Within PBE0-D3(BJ)//ωB97X-D3(BJ), the gas-phase dissociative electron attachment e⁻ + HCOF → FCO⁻ (much stretched) + H (remark: not checked against measurements) is found to have a thermodynamic threshold (T = 0 K) of 2.11 eV. The reaction GeH4(g) + Cl* → H* + GeH3Cl(g) (exchange with a surface group; the two bonds swap partners) at a surface Si atom on Cl-passivated Si(111) (1.15 nm² cell) was studied in r2SCAN+rVV10 (remark: not checked against measurements), where its activation energy from the adsorbed state equals 2.19 eV, its ΔE$_{TS}$ with reactants at infinite separation as reference equals 2.05 eV, its backward barrier from the adsorbed products equals 2.06 eV and its overall reaction barrier, maximum energy rise from any state to a subsequent state, including product desorption equals 2.19 eV. The reaction O-H* + Ru(tmm)(CO)3 → O-Ru(CO)3(tmm·H)* (Ru(tmm)(CO)3 = tricarbonyl(trimethylenemethane)ruthenium) at a full inhibitor layer of bis(dimethylamino)dimethylsilane (bound by SiMe2(NMe2)2 + H* → SiC4H12N* + C2H7N; 1.4 per nm²), less one molecule per cell, on Cu$_2$O(100) with 5.6 bridging OH/nm² (model of native copper oxide) (1.43 nm² cell, gas at 10 Pa) was studied in transition-state theory on rev-vdW-DF2//r2SCAN+rVV10 (remark: not checked against measurements; with estimated vibrations), where its log10 of the forward rate constant from the adsorbed state (s⁻¹) at 250 °C equals 5.3. gaseous SnHEt (name: ethylhydridotin) was studied in ωB97M-V without VV10//ωB97X-D3(BJ) (remark: not checked against measurements), where its average static electronic dipole polarizability equals 11.1 Å³. Within r2SCAN-D4//ωB97X-D3(BJ), gaseous MnH (name: manganese monohydride) (remark: the quintet is spin-contaminated, so the true gap may differ much; a ground state's spin is unsure) is found to have a quintet electronic energy relative to the septet of 0.29 eV. Within optB88-vdW//rev-vdW-DF2, a layer of adsorbed methylcyclopentadienyl on Ir(111) (1.03 nm² cell) (remark: not checked against measurements; a forced packing, past saturation) is found to have an average formation energy per adsorbate at a coverage of 3.9 nm⁻², relative to gas-phase CH$_4$ and H$_2$ of 5.42 eV. a water interstitial (H2O or 2 OH) in amorphous In-Ga-Zn oxide of atomic ratio In:Ga:Zn = 1:1:4 (at a site beside a void where it rests at charge 0 as two hydroxyls, with O bonded to Zn at 2.06 Å, Zn at 2.07 Å, Zn at 2.14 Å, and O bonded to Ga at 2.02 Å, Zn at 2.03 Å, Zn at 2.24 Å, Fermi level at the conduction band minimum, against water vapour) was studied in DD-PBE0 (remark: a learned potential made the glass; not checked against measurements, and a related check on crystals missed; without dispersion; one site in one model), where its E$_{form}$, charge state 0 equals -0.97 eV. Within PBEsol, polar orthorhombic ZrO$_2$ whose cation sites are 6.25% Gd and 3.12% Ti, with 1.56% of the O sites vacant to compensate (stress-free, one quasi-random Zr29Gd2TiO63 cell, uniform polarization reversal with oxygen crossing the cation planes, through Pbcm) (remark: the same calculation in r2SCAN+rVV10 missed its lab check; real films switch at far lower fields) is found to have a theoretical intrinsic coercivity from the steepest slope of the polarization-reversal path, forward of 13.9 MV/cm and an intrinsic switching field from the maximum slope of the energy path, backward of 15.0 MV/cm. Within optB88-vdW//rev-vdW-DF2, the reaction CHCHCHC* → CHCHC* + CH* on Ru(0001) (remark: not checked against measurements) is found to have a ΔE$_{rxn}$ (species adsorbed separately) of -0.03 eV. Within r2SCAN + SOC, rhombohedral Y$_2$Rh$_3$Ge (R$\bar{3}$m, #166) (r2SCAN structure) is found to have an areal ballistic conductance for transport normal to the (0001) plane of 0.752 ×10¹⁵ S/m², an areal ballistic conductance for transport normal to the (10$\bar{1}$0) plane of 0.434 ×10¹⁵ S/m², an areal ballistic conductance for transport normal to the (11$\bar{2}$0) plane of 0.419 ×10¹⁵ S/m² and an areal ballistic conductance for transport normal to the (10$\bar{1}$1) plane of 0.493 ×10¹⁵ S/m². Within r2SCAN+rVV10, one Li atom on free-standing graphene with a divacancy rebuilt as three pentagons and three heptagons (where it lands) is found to have a q$_{Bader}$(Li) of 0.92 e, a site-projected moment of Li (Hirshfeld scheme) of 0.00 μB, a net magnetic moment (spin) of 0 μB and a r$_{min}$(Li–C) of 2.23 Å. Within ωB97M-V/SMD//B3LYP-D4, the aqueous cleavage of the Si-O bond of Si(OSiH3)2F-OSiH3 (a cluster model of SiO2) by H2F3⁻ (3 further explicit waters, etchant at 1 mol/L, associative path) (remark: this method missed its lab check) is found to have an electronic energy of the reactant complex relative to the isolated reactants of -39.7 kJ mol⁻¹, an E$_{el}$(TS1) − E$_{el}$(separated reactants) for Si–F bond formation with H transfer of -34.0 kJ mol⁻¹, a relative electronic energy of the adduct intermediate (separated reactants set to zero) of -66.9 kJ mol⁻¹, an electronic energy of TS2 (Si–O bond cleavage and 2 H transfers) relative to separated reactants of -24.5 kJ mol⁻¹ and an E$_{el}$(product complex) − E$_{el}$(separated reactants) of -81.9 kJ mol⁻¹. The reaction [Cl]* + Hf(NMe2)4 → NMe2* + [Cl]Hf(NMe2)3 (Hf(NMe2)4 = tetrakis(dimethylamido)hafnium) at a full inhibitor layer of trichloro(propyl)silane (bound by Si(nPr)Cl3 → SiC3H7* + 3 Cl*; 1.3 per nm²) on bare W(110) (1.48 nm² cell, gas at 10 Pa) was studied in transition-state theory on r2SCAN+rVV10 (remark: not checked against measurements; from a constrained structure, not a true saddle; with estimated vibrations), where its log10 of the net turnover frequency in s⁻¹ at 150 °C, neglecting competing reactions equals 4.0, its log10 of the net turnover frequency in s⁻¹ at 250 °C, neglecting competing reactions equals 2.6 and its log10 of the net turnover frequency in s⁻¹ at 350 °C, neglecting competing reactions equals 1.1. an unsupported (101) nanosheet comprising 2 cationic layers of t-HfO$_2$ (P42/nmc) (indexed on a 3.6 × 3.6 × 5.2 Å cell, bare) was studied in r2SCAN+rVV10 (remark: not checked against measurements), where its σ$_{surf}$ along the 7.13 Å cell vector (tension-positive convention) equals 6.12 N/m, its in-plane surface stress normal to the 7.13 Å lattice vector (positive = tensile) equals 5.89 N/m and its magnitude of the shear component of the surface stress along the 7.13 Å axis equals 0.01 N/m. Within scalar-relativistic LDA, a free pair of neutral sodium and titanium atoms (lowest electronic state found, head-on collision, by centre-of-mass energy) (remark: not checked against measurements) is found to have a distance of closest approach at 1000 eV of 0.4092 Å and a distance of closest approach at 3000 eV of 0.2535 Å. Within ωB97M-V//ωB97X-D3(BJ), gaseous PO2F (name: fluorodioxophosphorus) is found to have an O 2p component of the MO hosting the attached electron after geometry relaxation of the anion of 38 %, a P 3s component of the MO hosting the attached electron after geometry relaxation of the anion of 24 %, a P 3p component of the MO hosting the attached electron after geometry relaxation of the anion of 21 %, a F 2p component of the MO hosting the attached electron after geometry relaxation of the anion of 6 %, a contribution from outside the free atoms' occupied shells to the extra electron's orbital in the optimised anion of 12 % and a root-mean-square radius of the excess electron's orbital at the optimized anion geometry of 1.6 Å. Within r2SCAN+rVV10, an unsupported 3-cation-layer ZrO$_2$ (111) slab cleaved from the monoclinic P21/c phase (with 4 × (O replaced by 2 F) on each face per 49 Å² cell) (remark: not checked against measurements) is found to have a layer-averaged cation Bader charge (cation layer 1 from the surface, mean of top and bottom) of 2.76 e and a layer-averaged cation Bader charge (cation layer 2 from the surface, mean of top and bottom) of 2.67 e. Within LDA, the polar Pca2₁ phase of HfO$_2$ with 6.25 cat.% Ce ((111) film at +1% biaxial strain, one quasi-random Hf30Ce2O64 cell, uniform polarization reversal through the tetragonal structure) (remark: not checked against measurements) is found to have a polarization switching barrier of 59.3 meV per formula unit, a ΔE between final and initial polarization states, E$_{final}$ − E$_{initial}$, with dopants kept on their original sites of 0.1 meV per formula unit and a spontaneous polarisation along c, taken as half the switched charge of 51.9 μC/cm². Within r2SCAN with HSE06 band edges, arsenic at an interstitial site in normal spinel magnesium aluminate (remark: a lower state may be missing; the guest may have taken a host atom's site; an unsure finite-size correction; the host's gap may be too narrow) is found to have a (-1/-3) thermodynamic transition level above the valence band edge of 5.57 eV and a (-1/-3) thermodynamic transition level below the conduction band edge of 1.61 eV. CH$_2$C(CH)CH$_2$(ads) on RhAl(110) with Al/Rh termination was studied in rev-vdW-DF2, where its smallest bond length between C of the adsorbate and Al of the surface equals 1.98 Å, its smallest bond length between C of the adsorbate and Rh of the surface equals 2.20 Å, its r$_{max}$(C–H), adsorbate-internal bonds equals 1.10 Å and its longest intra-adsorbate C-C bond length equals 1.47 Å. an O-vacancy defect near the Hf$_{0.5}$Zr$_{0.5}$O$_2$(100) (orthorhombic)/SiO$_2$ (amorphous) interface (3.0 Å into the orthorhombic Hf0.5Zr0.5O2 from interface 2, at a site bonded to 2 Hf + 1 Zr) was studied in HSE06 (remark: one site in one model; not converged with the cell's size; this method missed its lab check), where its effective correlation energy U_eff at charge state +1 equals 0.36 eV. Within B2GP-PLYP-D3(BJ)//ωB97X-D3(BJ), the gas-phase dissociative ionization e⁻ + HfCl2(OEt) → HfCl(OEt) + Cl⁺ + 2 e⁻ (remark: not checked against measurements; the spin-orbit correction may lower a closed shell slightly too much) is found to have a thermodynamic threshold (T = 0 K) of 17.99 eV. Within r2SCAN, a free-standing [100] nanowire (d = 0.79 nm) of cubic Ta (tantalum) (Im$\bar{3}$m, #229) (9 atoms per repeat, 300 K, current along the wire, by projection on atomic spheres) (remark: magnetic here, unlike the bulk, perhaps spuriously; functionals differ widely on its moments; its moments gain little, and may vanish with more k-points) is found to have a relative contribution of under-coordinated atoms to the ballistic conductance of 95.0 %. Within optB88-vdW//rev-vdW-DF2, HCN adsorbed on Al/Ir-terminated IrAl(110) (remark: the same calculation in rev-vdW-DF2 missed its lab check on binding energies) is found to have a harmonic free energy of adsorption at 10 Pa and 200 °C of 0.15 eV, a harmonic free energy of adsorption at 10 Pa and 300 °C of 0.40 eV and a harmonic free energy of adsorption at 10 Pa and 400 °C of 0.65 eV. Within B3LYP-D4/C-PCM, the second transition state in the aqueous oxidation of the Si-Si bond of SiH(SiH3)2-SiH3 (a cluster model of silicon) by H2O2 with HF (3 further explicit waters, etchant at 1 mol/L, its parts already together, multistep oxidation; at this point: Si-O forms, Si-Si breaks, O-O breaks and 2 H transfers) is found to have a distance between the central Si and the leaving Si of 2.446 Å, a magnitude of the imaginary frequency ν‡ of 510 cm⁻¹, an internuclear distance of the nascent Si–O bond of 2.601 Å and an angle between the forming bond and the leaving-group bond of 43 deg. A tin atom occupying a tantalum lattice site in B-tantala was studied in r2SCAN, where its Bader charge on Sn for defect charge state q = 0 equals 2.66 e and its Bader charge on Sn for defect charge state q = -1 equals 2.65 e. Within HSE06 on r2SCAN geometries, InGaZnO4 (R3m) with Sc on 25% of the Zn sites (3.1×10²¹ cm⁻³) (crystal with Ga and Zn in separate layers, periodic array of neutral dopants, at the undoped r2SCAN lattice, no spin-orbit coupling) (remark: not checked against measurements) is found to have an E$_F$ − E$_{CBM}$ of the pure host at equal electron concentration with a homogeneous compensating background charge of 2.116 eV. WF6 adsorbed on a full inhibitor layer of acetic acid (bound by AcOH + OH* → C2H3O2* + H2O; 5.4 per nm²) on amorphous Al2O3 with 7.2 OH per nm² (1.11 nm² cell, gas at 10 Pa) was studied in transition-state theory on rev-vdW-DF2//r2SCAN+rVV10 (remark: not checked against measurements; one patch of a glass that a learned potential made; the reference layer relaxed to a lower form; the slab has a lower form; with estimated vibrations), where its log10(equilibrium coverage) of the molecularly adsorbed species at 400 °C, as a fraction of sites and with reactions neglected equals -12.4. PtAg3 (Pm-3m) (r2SCAN structure) was studied in PBEsol + Boltzmann transport with a constant mean free path (remark: the same calculation in r2SCAN missed its lab check), where its single-band carrier concentration at 295 K from the absolute value of the mean R$_H$ equals 8.94 ×10²² cm⁻³ and its Hall-effect mobility at 295 K per nm of carrier mean free path equals 0.690 cm²/Vs. RhCl(CO) on N/Rh(111) at an N precoverage of 6.0 atoms/nm² (1.01 nm² cell) was studied in optB88-vdW//rev-vdW-DF2 (remark: the same calculation in rev-vdW-DF2 missed its lab check on clean surfaces; the layer has a lower arrangement that the search missed), where its formation energy w.r.t. Rh(s) + CH$_4$(g) + H$_2$O(g) + HCl(g) + H$_2$(g) equals 0.93 eV and its ΔΔE_ads vs. clean surface (positive = weaker binding) equals 0.68 eV. Within rev-vdW-DF2, a supported Cu_5 cluster on 1L PtSe$_2$ (1T polytype) (lowest form found, unreacted with the surface) (remark: the same calculation in r2SCAN+rVV10 missed its lab check; the flat form isn't level) is found to have an E$_b$ = [n E$_{adatom}$/slab − E$_{cluster}$/slab − (n − 1) E$_{slab}$]/n of 0.52 eV, an E$_{detach}$ (one atom to an isolated adatom) of 0.90 eV, an energy per atom above the bulk-metal reference of 1.26 eV and an E$_{bind}$ per atom, free-atom reference (positive = stable) of 2.34 eV. Within r2SCAN, an In atom (with a share of the trapped electrons; neighbours O at 2.13, 2.17, 2.39 and 2.42 Å; nearest metal Zn at 2.63 Å; 2.0 Å from the defect) at an O vacancy (charge 0; the missing O was bonded to 3 In and 1 Zn; nearest metals Zn at 1.5 Å, In at 2.0 Å, In at 2.4 Å, In at 2.7 Å and In at 3.4 Å) in amorphous multicomponent oxide with In, Ga and Zn cations in a mole ratio of 3:1:2 (remark: such values missed their lab check, which had only other elements; a learned potential made the glass; includes a lasting rearrangement of the glass) is found to have a ¹¹⁵In quadrupolar coupling constant C_Q of -341 MHz and an EFG asymmetry parameter η of 0.55.